Sc2Hf3N4 (space group P-3m1) by r²SCAN => density ρ 9.85 g/cm3, formation energy ΔEcp relative to the most competing phases 11 meV atom⁻¹, atomisation energy per atom 7.06 eV atom⁻¹, total density of states (TDOS) at EF 0.34 per eV per atom
monoclinic gadolinium molybdate by Boltzmann equation in r2SCAN => ratio of coherence conductivity κc to total lattice thermal conductivity κL at 300 K (BTE with the r2SCAN functional) 53.28 %, mean phonon Γ/ω at 300 K (r2SCAN BTE) 7.19 %
V-phase Sc2AlSi2, (211) slab by r2SCAN+rVV10 => surface energy 1.55 J m-2
Mn3Ni7Ge2 (space group I4/mmm), (116) slab by r²SCAN => work function φ 4.64 eV
LuTiTaO6 (space group P21/c) by r2SCANh => volume 11.4 Å³ per atom
La2Cu7Ga3 (space group P2/m) by r²SCAN => bulk modulus 104 GPa
Y3MgRh4 (space group R-3m) by r²SCAN => volume 18.7 Å³ per atom
breyite (CaSiO3) (space group P-1) by HSE06 => calculated direct gap Eg^dir 6.59 eV
Sr2AlTaO6 (strontium aluminum tantalate) (space group P4/mmm) by r2SCAN0 => calculated direct gap Eg^dir 4.18 eV, calculated Eg (with SOC) 3.57 eV, density ρ 6.72 g/cm3, formation energy ΔEcp relative to the most competing phases 61 meV atom⁻¹
Cu2AlSe3 (space group Cc) by r²SCAN => bulk modulus 72 GPa
BaLaCuSe3 (space group Pnma) by r2SCAN+rVV10 => shear modulus μ 25 GPa, elastic modulus 64 GPa
Gd2Co2Al (space group Immm) by r²SCAN => net spin moment 2.60 Bohr magnetons per atom